Calculated properties

Mg₅S₂SeTe₂ (Cm, No. 8) was studied in DFT (PBEsol), where its m_e* equals 0.20 m_e.

Within DFT (PBEsol), Au₆InAl (P4/mmm, No. 123) is found to have a formation energy from the elements of -0.2 eV atom⁻¹.